According to TASK, Zr4TiMg5 in P4/mmm, tetragonal (ε_biax = -1% in the (001) plane) has an electronic DOS in a window of about ±0.2 eV centered on the Fermi energy of 0.514 states/eV per atom.

According to SOGGA, IrGe in Pnma, orthorhombic (at 12 GPa) has an electronic DOS in a window of about ±0.2 eV centered on the Fermi energy of 0.476 states/eV per atom.

At the HSE12s level, MgIr2Sn2 in P-3m1 shows an electronic DOS in a window of about ±0.2 eV centered on the Fermi energy of 0.317 states/eV per atom.

At the r2SCAN level, TaW6Co in P4/mmm, tetragonal (same cell size and shape as TaW6Mo) shows an electronic DOS in a window of about ±0.2 eV centered on the Fermi energy of 0.500 states/eV per atom, a spin polarization near the Fermi level of 8.76 % and a max. atomic spin moment m_s of 1.836 Bohr magnetons.

According to PBEsol, TiMnFe4 in F-43m, cubic (+3.38% shear, axes [001] and [110]) has an electronic DOS in a window of about ±0.2 eV centered on the Fermi energy of 0.855 states/eV per atom, a spin polarization near the Fermi level of 16.06 %, a max. atomic spin moment m_s of 3.183 Bohr magnetons, an E_strained − E_unstrained of 4.809 meV atom⁻¹ and a shear stress of 3.781 GPa.

According to r²SCAN+SOC, Sn3ZnSe4 in R-3m, rhombohedral has an electronic DOS in a window of about ±0.2 eV centered on the Fermi energy of 0.075 states/eV per atom.

At the r2SCAN level, Ti4RuAl5 in P4/mmm, tetragonal shows an electronic DOS in a window of about ±0.2 eV centered on the Fermi energy of 0.757 states/eV per atom.

According to LDA, Mg3GaSn4 in Pmmm, orthorhombic (ε_biax = +1% in the (001) plane) has an electronic DOS in a window of about ±0.2 eV centered on the Fermi energy of 0.437 states/eV per atom.

According to LDA, PdTe in Fm-3m, cubic has an electronic DOS in a window of about ±0.2 eV centered on the Fermi energy of 0.585 states/eV per atom, an average band velocity magnitude at E_F of 9.790 10⁵ m/s and a ΔE (vs. P63/mmc phase) of 90.12 meV atom⁻¹.

At the PBEsol level, monteponite (CdO) (+2% (001) biaxial strain, out-of-plane dimension fixed) shows an electronic DOS in a window of about ±0.2 eV centered on the Fermi energy of 0.220 states/eV per atom, an average band velocity magnitude at E_F of 2.283 10⁵ m/s, an E_strained − E_unstrained of 9.345 meV atom⁻¹ and a mean in-plane stress σ_∥ (positive = tensile) of 5.682 GPa.

At the HSE06 level, Ca2Pt2GaSn3 in Cm, monoclinic (at 1.5 GPa) shows an electronic DOS in a window of about ±0.2 eV centered on the Fermi energy of 0.274 states/eV per atom.

According to HSE06, InAl3PBi3 in Pmm2, orthorhombic (same cell size and shape as InGa3PBi3) has an electronic DOS in a window of about ±0.2 eV centered on the Fermi energy of 0.013 states/eV per atom.